Simulation summary

Formula	Space group	Case	Theory	Volume per atom [Å^3/atom]
CoRuSi₄	#123	pressure: 8 GPa	LDA	12.9
Ni₂Pt₂SiGe₃	#6	-	PBEsol	14.4